Relaxed structures from a DFT study of B at the Σ17 (530)[001] symmetric tilt grain boundary in bcc W

They can include metastable forms and reference structures, such as a clean host or a free molecule. Learned potentials proposed many of the starting structures, and made any amorphous part.

A slab (1 B and 144 W atoms), relaxed in r2SCAN with the first 24 atoms held:
145
Lattice="9.507 0 0 4.7535 9.2391 0 0 0 38.44" pbc="T T F"
W 2.661 2.336 17.251
W 5.83 2.336 17.251
W 8.999 2.336 17.251
W 1.019 0.169 17.602
W 4.188 0.169 17.602
W 7.357 0.169 17.602
W 4.591 7.15 18.475
W 7.76 7.15 18.475
W 10.929 7.15 18.475
W 3.037 4.914 18.672
W 6.206 4.914 18.672
W 9.375 4.914 18.672
W 2.245 0.295 19.765
W 5.414 0.295 19.765
W 8.583 0.295 19.765
W 3.799 2.53 19.961
W 6.968 2.53 19.961
W 10.137 2.53 19.961
W 4.98 4.788 20.835
W 8.149 4.788 20.835
W 11.318 4.788 20.835
W 6.623 6.956 21.186
W 9.792 6.956 21.186
W 12.961 6.956 21.186
W 12.25 8.714 6.47
W 5.987 8.902 6.5
W 9.011 8.904 6.5
B 2.745 1.335 6.568
W 4.325 6.721 6.918
W 7.497 6.744 6.937
W 10.669 6.719 6.918
W 2.741 4.558 7.432
W 5.912 4.553 7.45
W 9.08 4.554 7.446
W 4.313 2.331 7.877
W 10.679 2.331 7.876
W 7.5 2.392 7.971
W 5.919 0.186 8.453
W 9.078 0.186 8.454
W 2.745 0.134 8.577
W 5.9 7.219 9.045
W 9.101 7.22 9.044
W 12.254 7.209 9.046
W 4.332 5.033 9.545
W 10.672 5.034 9.545
W 7.503 5.056 9.555
W 2.748 2.863 10.082
W 5.926 2.869 10.093
W 9.078 2.871 10.094
W 1.144 0.711 10.665
W 4.346 0.711 10.667
W 7.498 0.7 10.658
W 4.329 7.77 11.199
W 7.502 7.767 11.219
W 10.674 7.77 11.199
W 5.918 5.595 11.744
W 9.091 5.596 11.743
W 12.257 5.588 11.746
W 4.336 3.426 12.266
W 7.503 3.427 12.264
W 10.672 3.426 12.266
W 2.747 1.26 12.836
W 5.917 1.258 12.835
W 9.084 1.259 12.834
W 5.916 8.315 13.366
W 9.088 8.315 13.367
W 12.255 8.313 13.364
W 4.341 6.148 13.917
W 7.511 6.144 13.921
W 10.679 6.147 13.916
W 2.757 3.967 14.442
W 5.926 3.969 14.443
W 9.097 3.97 14.442
W 1.145 1.806 14.998
W 4.313 1.806 14.998
W 7.482 1.808 14.994
W 7.478 8.845 15.522
W 10.647 8.845 15.525
W 13.816 8.845 15.524
W 5.979 6.7 16.123
W 9.149 6.7 16.124
W 12.317 6.7 16.12
W 4.413 4.498 16.566
W 7.582 4.497 16.568
W 10.75 4.498 16.566
W 5.206 9.117 21.869
W 8.375 9.117 21.869
W 11.544 9.117 21.869
W 2.018 2.081 22.315
W 5.187 2.081 22.315
W 8.356 2.081 22.315
W 3.518 4.226 22.914
W 6.686 4.226 22.914
W 9.855 4.226 22.914
W 5.106 6.426 23.441
W 8.275 6.426 23.441
W 11.444 6.426 23.44
W 6.72 8.588 23.993
W 9.889 8.588 23.993
W 13.057 8.588 23.993
W 3.549 1.528 24.517
W 6.718 1.528 24.517
W 9.887 1.528 24.518
W 1.957 3.696 25.073
W 5.126 3.696 25.073
W 8.295 3.696 25.072
W 3.54 5.878 25.606
W 6.709 5.878 25.606
W 9.878 5.878 25.606
W 5.128 8.042 26.17
W 8.297 8.043 26.17
W 11.466 8.043 26.17
W 1.959 0.974 26.685
W 5.128 0.974 26.685
W 8.297 0.974 26.685
W 3.541 3.155 27.233
W 6.71 3.155 27.233
W 9.879 3.155 27.233
W 5.121 5.32 27.787
W 8.29 5.32 27.787
W 11.459 5.321 27.787
W 6.711 7.484 28.348
W 9.879 7.484 28.348
W 13.048 7.484 28.348
W 0.372 0.426 28.872
W 3.541 0.426 28.872
W 6.71 0.426 28.872
W 1.957 2.596 29.381
W 5.125 2.596 29.381
W 8.294 2.596 29.381
W 3.537 4.798 29.988
W 6.706 4.798 29.988
W 9.875 4.798 29.988
W 5.12 6.988 30.491
W 8.289 6.988 30.492
W 11.458 6.988 30.492
W 6.705 9.156 30.971
W 9.874 9.156 30.971
W 13.043 9.156 30.971
W 3.537 2.094 31.514
W 6.706 2.094 31.514
W 9.875 2.094 31.514
W 5.124 4.109 31.944
W 8.293 4.109 31.943
W 11.462 4.109 31.943

A slab (1 B and 143 W atoms), relaxed in r2SCAN with the first 24 atoms held:
144
Lattice="9.507 0 0 4.7535 9.2391 0 0 0 38.44" pbc="T T F"
W 2.661 2.336 17.251
W 5.83 2.336 17.251
W 8.999 2.336 17.251
W 1.019 0.169 17.602
W 4.188 0.169 17.602
W 7.357 0.169 17.602
W 4.591 7.15 18.475
W 7.76 7.15 18.475
W 10.929 7.15 18.475
W 3.037 4.914 18.672
W 6.206 4.914 18.672
W 9.375 4.914 18.672
W 2.245 0.295 19.765
W 5.414 0.295 19.765
W 8.583 0.295 19.765
W 3.799 2.53 19.961
W 6.968 2.53 19.961
W 10.137 2.53 19.961
W 4.98 4.788 20.835
W 8.149 4.788 20.835
W 11.318 4.788 20.835
W 6.623 6.956 21.186
W 9.792 6.956 21.186
W 12.961 6.956 21.186
W 5.917 8.728 6.494
W 9.085 8.728 6.493
W 12.254 8.728 6.493
W 4.329 6.713 6.923
W 7.498 6.713 6.923
W 10.668 6.713 6.923
W 2.744 4.536 7.465
W 5.913 4.536 7.465
W 9.082 4.536 7.465
W 4.328 2.368 7.945
W 7.497 2.368 7.945
W 10.666 2.368 7.945
W 2.745 0.178 8.449
W 5.914 0.178 8.449
W 9.083 0.178 8.449
W 5.918 7.215 9.056
W 9.087 7.215 9.056
W 12.256 7.215 9.056
W 4.333 5.046 9.565
W 7.502 5.046 9.565
W 10.671 5.046 9.565
W 2.749 2.864 10.089
W 5.918 2.864 10.089
W 9.087 2.864 10.089
W 1.16 0.701 10.65
W 4.329 0.701 10.65
W 7.498 0.701 10.65
W 4.333 7.774 11.204
W 7.502 7.774 11.204
W 10.671 7.775 11.204
W 5.92 5.593 11.752
W 9.089 5.593 11.752
W 12.258 5.593 11.752
W 4.335 3.423 12.267
W 7.504 3.423 12.267
W 10.673 3.423 12.267
W 2.748 1.258 12.831
W 5.917 1.258 12.831
W 9.086 1.258 12.831
W 5.918 8.316 13.364
W 9.087 8.316 13.364
W 12.256 8.316 13.365
W 4.341 6.148 13.919
W 7.51 6.148 13.919
W 10.679 6.148 13.919
W 2.758 3.968 14.444
W 5.927 3.968 14.444
W 9.096 3.968 14.444
W 1.144 1.806 14.996
W 4.313 1.806 14.996
W 7.482 1.806 14.996
W 7.479 8.846 15.523
W 10.648 8.846 15.523
W 13.817 8.846 15.523
W 5.979 6.7 16.122
W 9.148 6.7 16.122
W 12.317 6.7 16.122
W 4.413 4.497 16.567
W 7.582 4.497 16.567
W 10.751 4.498 16.567
W 5.206 9.116 21.869
W 8.375 9.116 21.869
W 11.544 9.117 21.869
W 2.019 2.08 22.315
W 5.187 2.08 22.314
W 8.357 2.08 22.313
W 3.518 4.227 22.913
W 6.687 4.225 22.914
W 9.855 4.227 22.914
W 5.106 6.426 23.441
W 8.275 6.425 23.441
W 11.444 6.426 23.441
W 6.72 8.587 23.992
W 9.888 8.587 23.994
W 13.058 8.588 23.994
W 3.55 1.528 24.517
W 6.719 1.527 24.519
W 9.888 1.528 24.515
W 1.957 3.696 25.069
W 5.126 3.697 25.071
W 8.294 3.696 25.07
W 3.539 5.879 25.608
W 6.709 5.879 25.604
W 9.878 5.88 25.609
W 5.128 8.043 26.17
W 8.297 8.041 26.168
W 11.465 8.041 26.17
W 1.959 0.971 26.686
W 5.131 0.973 26.687
W 8.294 0.973 26.688
W 3.545 3.156 27.227
W 6.71 3.159 27.236
W 9.874 3.157 27.225
W 5.118 5.322 27.781
W 8.295 5.322 27.782
W 11.46 5.317 27.791
W 6.711 7.478 28.353
W 9.883 7.488 28.358
W 13.044 7.484 28.356
W 0.368 0.422 28.873
W 3.547 0.422 28.873
W 6.711 0.428 28.875
W 1.954 2.589 29.336
W 5.118 2.601 29.386
W 8.301 2.601 29.387
W 3.512 4.798 30
W 6.706 4.795 29.978
W 9.902 4.798 29.995
W 5.118 6.988 30.511
W 8.3 6.983 30.509
W 11.462 7.006 30.475
W 6.705 9.168 30.966
W 9.859 9.164 30.979
W 13.056 9.163 30.978
B 1.954 3.781 31.376
W 3.501 2.128 31.483
W 6.708 2.087 31.491
W 9.912 2.133 31.486
W 5.197 4.142 31.929
W 8.213 4.15 31.927

A slab (143 W atoms), relaxed in r2SCAN with the first 24 atoms held:
143
Lattice="9.507 0 0 4.7535 9.2391 0 0 0 38.44" pbc="T T F"
W 2.661 2.336 17.251
W 5.83 2.336 17.251
W 8.999 2.336 17.251
W 1.019 0.169 17.602
W 4.188 0.169 17.602
W 7.357 0.169 17.602
W 4.591 7.15 18.475
W 7.76 7.15 18.475
W 10.929 7.15 18.475
W 3.037 4.914 18.672
W 6.206 4.914 18.672
W 9.375 4.914 18.672
W 2.245 0.295 19.765
W 5.414 0.295 19.765
W 8.583 0.295 19.765
W 3.799 2.53 19.961
W 6.968 2.53 19.961
W 10.137 2.53 19.961
W 4.98 4.788 20.835
W 8.149 4.788 20.835
W 11.318 4.788 20.835
W 6.623 6.956 21.186
W 9.792 6.956 21.186
W 12.961 6.956 21.186
W 5.917 8.727 6.494
W 9.086 8.726 6.493
W 12.254 8.726 6.493
W 4.33 6.712 6.923
W 7.499 6.712 6.923
W 10.668 6.711 6.923
W 2.744 4.535 7.465
W 5.913 4.535 7.465
W 9.082 4.535 7.465
W 4.328 2.367 7.945
W 7.497 2.367 7.945
W 10.666 2.367 7.945
W 2.745 0.177 8.448
W 5.914 0.177 8.448
W 9.083 0.177 8.448
W 5.918 7.214 9.056
W 9.087 7.214 9.056
W 12.256 7.214 9.056
W 4.333 5.045 9.565
W 7.502 5.045 9.565
W 10.671 5.045 9.565
W 2.749 2.863 10.089
W 5.918 2.863 10.089
W 9.087 2.863 10.089
W 4.329 0.7 10.65
W 1.16 0.7 10.65
W 7.498 0.7 10.65
W 4.333 7.774 11.204
W 7.502 7.774 11.204
W 10.671 7.774 11.204
W 5.92 5.592 11.752
W 9.089 5.592 11.752
W 12.258 5.592 11.752
W 4.335 3.422 12.267
W 7.505 3.422 12.267
W 10.673 3.422 12.267
W 2.748 1.258 12.831
W 5.917 1.258 12.831
W 9.086 1.258 12.831
W 5.918 8.315 13.364
W 9.087 8.315 13.364
W 12.256 8.315 13.364
W 4.341 6.147 13.919
W 7.51 6.147 13.919
W 10.679 6.147 13.919
W 2.758 3.967 14.444
W 5.927 3.967 14.444
W 9.096 3.967 14.444
W 1.144 1.806 14.996
W 4.313 1.806 14.996
W 7.482 1.806 14.996
W 7.479 8.845 15.523
W 10.648 8.845 15.523
W 13.817 8.846 15.523
W 5.979 6.7 16.122
W 9.148 6.7 16.122
W 12.318 6.7 16.122
W 4.414 4.497 16.567
W 7.582 4.497 16.567
W 10.752 4.498 16.567
W 5.206 9.116 21.869
W 8.375 9.116 21.87
W 11.544 9.117 21.868
W 2.019 2.081 22.312
W 5.187 2.08 22.314
W 8.357 2.08 22.314
W 3.518 4.227 22.914
W 6.687 4.225 22.914
W 9.855 4.228 22.915
W 5.107 6.425 23.442
W 8.273 6.425 23.441
W 11.444 6.426 23.44
W 6.719 8.588 23.993
W 9.888 8.585 23.992
W 13.058 8.586 23.993
W 3.55 1.528 24.518
W 6.719 1.528 24.516
W 9.889 1.528 24.517
W 1.957 3.696 25.067
W 5.125 3.697 25.07
W 8.294 3.697 25.071
W 3.537 5.875 25.61
W 6.708 5.878 25.603
W 9.879 5.877 25.611
W 5.13 8.04 26.168
W 8.296 8.037 26.165
W 11.466 8.043 26.167
W 1.958 0.976 26.692
W 5.128 0.974 26.68
W 8.297 0.974 26.682
W 3.535 3.152 27.232
W 6.709 3.158 27.229
W 9.883 3.151 27.229
W 5.111 5.318 27.786
W 8.301 5.319 27.789
W 11.459 5.317 27.789
W 6.71 7.477 28.347
W 9.88 7.49 28.35
W 13.046 7.487 28.35
W 0.376 0.424 28.861
W 3.536 0.423 28.86
W 6.709 0.428 28.866
W 1.954 2.63 29.41
W 5.123 2.591 29.377
W 8.295 2.593 29.378
W 3.53 4.795 29.99
W 6.703 4.786 29.99
W 9.881 4.795 29.984
W 5.119 7.001 30.493
W 8.292 6.999 30.494
W 11.46 6.991 30.452
W 6.704 9.173 30.971
W 9.869 9.167 30.981
W 13.046 9.17 30.979
W 3.577 2.074 31.445
W 6.706 2.086 31.483
W 9.834 2.076 31.451
W 5.142 4.13 31.915
W 8.265 4.129 31.914

A slab (144 W atoms), relaxed in r2SCAN with the first 24 atoms held:
144
Lattice="9.507 0 0 4.7535 9.2391 0 0 0 38.44" pbc="T T F"
W 2.661 2.336 17.251
W 5.83 2.336 17.251
W 8.999 2.336 17.251
W 1.019 0.169 17.602
W 4.188 0.169 17.602
W 7.357 0.169 17.602
W 4.591 7.15 18.475
W 7.76 7.15 18.475
W 10.929 7.15 18.475
W 3.037 4.914 18.672
W 6.206 4.914 18.672
W 9.375 4.914 18.672
W 2.245 0.295 19.765
W 5.414 0.295 19.765
W 8.583 0.295 19.765
W 3.799 2.53 19.961
W 6.968 2.53 19.961
W 10.137 2.53 19.961
W 4.98 4.788 20.835
W 8.149 4.788 20.835
W 11.318 4.788 20.835
W 6.623 6.956 21.186
W 9.792 6.956 21.186
W 12.961 6.956 21.186
W 5.917 8.733 6.493
W 9.085 8.733 6.493
W 12.255 8.733 6.493
W 4.33 6.717 6.923
W 7.499 6.718 6.922
W 10.668 6.717 6.923
W 2.744 4.54 7.464
W 5.913 4.54 7.464
W 9.082 4.54 7.464
W 4.328 2.372 7.944
W 7.497 2.372 7.944
W 10.666 2.372 7.944
W 2.745 0.182 8.448
W 5.914 0.182 8.448
W 9.083 0.182 8.448
W 5.918 7.219 9.055
W 9.087 7.219 9.055
W 12.256 7.218 9.055
W 4.333 5.049 9.564
W 7.502 5.049 9.564
W 10.671 5.049 9.564
W 2.749 2.868 10.088
W 5.918 2.868 10.088
W 9.087 2.868 10.088
W 1.16 0.704 10.649
W 4.329 0.704 10.649
W 7.498 0.704 10.65
W 4.333 7.778 11.204
W 7.502 7.778 11.204
W 10.671 7.778 11.204
W 5.92 5.596 11.751
W 9.089 5.596 11.751
W 12.258 5.596 11.751
W 4.335 3.426 12.266
W 7.504 3.426 12.266
W 10.673 3.426 12.266
W 2.748 1.261 12.831
W 5.917 1.261 12.831
W 9.086 1.261 12.831
W 5.918 8.318 13.364
W 9.087 8.318 13.364
W 12.256 8.318 13.364
W 4.342 6.15 13.919
W 7.511 6.15 13.919
W 10.68 6.15 13.919
W 2.758 3.97 14.444
W 5.927 3.97 14.444
W 9.096 3.97 14.444
W 1.145 1.808 14.996
W 4.313 1.808 14.996
W 7.482 1.808 14.996
W 7.479 8.847 15.523
W 10.648 8.847 15.523
W 13.817 8.847 15.523
W 5.979 6.701 16.122
W 9.148 6.701 16.122
W 12.317 6.701 16.122
W 4.413 4.498 16.567
W 7.582 4.498 16.567
W 10.751 4.498 16.567
W 5.206 9.118 21.87
W 8.375 9.118 21.87
W 11.544 9.118 21.87
W 2.018 2.081 22.315
W 5.187 2.081 22.315
W 8.356 2.081 22.315
W 3.517 4.227 22.914
W 6.686 4.227 22.914
W 9.855 4.227 22.914
W 5.106 6.427 23.441
W 8.275 6.427 23.441
W 11.444 6.427 23.441
W 6.72 8.588 23.993
W 9.889 8.588 23.993
W 13.058 8.588 23.993
W 3.55 1.53 24.518
W 6.718 1.53 24.518
W 9.887 1.53 24.518
W 1.957 3.697 25.073
W 5.126 3.697 25.073
W 8.295 3.697 25.073
W 3.54 5.879 25.606
W 6.709 5.879 25.606
W 9.878 5.879 25.606
W 5.128 8.044 26.171
W 8.297 8.044 26.171
W 11.466 8.044 26.171
W 1.959 0.975 26.686
W 5.128 0.975 26.686
W 8.297 0.975 26.686
W 3.541 3.157 27.233
W 6.71 3.157 27.233
W 9.879 3.157 27.233
W 5.121 5.322 27.787
W 8.29 5.322 27.787
W 11.459 5.322 27.787
W 6.711 7.486 28.349
W 9.88 7.486 28.349
W 13.049 7.486 28.349
W 0.372 0.428 28.873
W 3.541 0.428 28.873
W 6.71 0.428 28.873
W 1.957 2.598 29.381
W 5.126 2.598 29.381
W 8.295 2.598 29.381
W 3.537 4.8 29.989
W 6.706 4.8 29.989
W 9.875 4.8 29.989
W 5.12 6.99 30.492
W 8.289 6.99 30.492
W 11.458 6.99 30.492
W 6.705 9.158 30.972
W 9.874 9.158 30.972
W 13.043 9.158 30.972
W 3.537 2.096 31.514
W 6.707 2.096 31.514
W 9.875 2.096 31.514
W 5.124 4.111 31.944
W 8.293 4.111 31.944
W 11.462 4.111 31.944
